DFT results

[r2SCAN+rVV10] Cu_4 cluster on TiN(111) with NH at 100% of the next-layer N sites (remark: an idealized termination; this method missed its lab check; reactions weren't searched for, so a lower one may exist): energy of a form that breaks surface bonds, relative to the lowest intact form = -0.95 eV
[r2SCAN+rVV10] Ru_3 cluster on monolayer MoTe2 (remark: this method missed its lab check; reactions weren't searched for, so a lower one may exist): energy of a form that breaks surface bonds, relative to the lowest intact form = -6.34 eV